Simulation summary

[PBE+D3(BJ)] ordered W₀.₇₅Mo₀.₂₅S₂ [Pmm2], Fe_W (site 2 of 3), 1 in 6: substitutional energy = 2.69 eV